| Formula | Case | Method | Remark | Result |
|---|---|---|---|---|
| amorphous Ga-Zn oxide (Ga:Zn = 1:2) | O atom (bonded to 2 Ga and 1 Zn; 3.09 Å from the defect) at an O vacancy holding one H (charge -1; as H on metal; the missing O was bonded to 2 Ga and 1 Zn; nearest metals Zn at 1.6 Å, Ga at 1.8 Å, Zn at 3.0 Å, Ga at 3.2 Å and Zn at 3.3 Å) | r²SCAN | not checked against measurements; a learned potential made the glass; metals trap two of the electrons, and in HSE06 such forms are almost never as stable as charge +1; without the cell's charged background, about 0.2 eV higher per unit of positive charge; with the core hole its sign may differ | initial-state O 1s core-level binding energy shift relative to the O average in the defect-free film -0.23 eV; change in the atom's initial-state O 1s binding energy on introducing the defect -0.33 eV |
| gaseous LuF2⁺ | singlet, cation of: lutetium difluoride | ωB97X-D3(BJ) | - | E_ZPE 0.093 eV |
| freestanding β-phase ZrNCl monolayer with one N atom replaced by Zr | - | dielectric-dependent range-separated hybrid r²SCAN | the same atoms are lower as another defect; such values missed their lab check | transition level ε(+1/+2) measured from the VBM 2.07 eV; transition level ε(+1/+2) measured down from the CBM 1.81 eV; vacuum-referenced (+2/+1) charge transition level -5.90 eV |
| vacuum-separated HfO2 (010) slab containing 6 cation planes and constructed from the non-centrosymmetric orthorhombic structure (space group Pca2_1) | top and bottom surfaces each with 2 adsorbed H2O per 26 Å² cell, polar direction c | r²SCAN+rVV10 | not checked against measurements | mean bond length of surface oxygen with 4 cation neighbours 2.16 Å; average q_Bader of surface O bound to 4 cations -1.33 e; ⟨M–OH⟩ bond length for surface OH on 1 metal center 1.99 Å; mean Bader charge of surface μ_1-OH -0.66 e; mean surface M–(μ_2-OH) distance 2.14 Å; mean QTAIM charge of surface OH with 2 nearest-neighbour cations -0.67 e |